DFT results

r²SCAN run on Ni2Cu3Al3 (space group P-62m), Ga incorporated on the Al sublattice, sublattice concentration 1/9 finished: substitutional energy = 0.4 eV
vdW-DF3-opt2 run on La2ScZn3Ga4 (space group C222), Au substituting for Zn (4-fold site), 1 in 9 (remark: doubtful: it includes the strain energy of another functional's geometry) finished: substitutional energy = -0.8 eV